Calculated properties

Formula; Case; Theory; Remark; Result
isolated neutral Mg–Os atom pair; lowest electronic state found, the interaction energy over the bare nuclei's repulsion; scalar-relativistic r²SCAN; not checked against measurements; "screening function (0.25 Å apart) 0.164; screening function (0.3 Å apart) 0.125; screening function (0.35 Å apart) 0.0980; screening function (0.4 Å apart) 0.0780; screening function (0.45 Å apart) 0.0627; screening function (0.5 Å apart) 0.0505"
α-As₂Te₃; Li in an interstitial position (Liᵢ); DD-RSH-CAM; -; distance from the Li atom to its nearest neighbour, As (charge +1) 2.66 Å